{"formula": "RaAg2SiTe4", "sg": "I222", "xc": "r2SCAN meta-GGA", "computed smallest direct gap [eV]": 0.255}
{"formula": "HfNb3Co8Al4", "sg": "Pm-3m", "xc": "rMS-RPBEl", "remark": "doubtful: it includes the strain energy of another functional's geometry", "formation energy [eV per atom]": -0.55}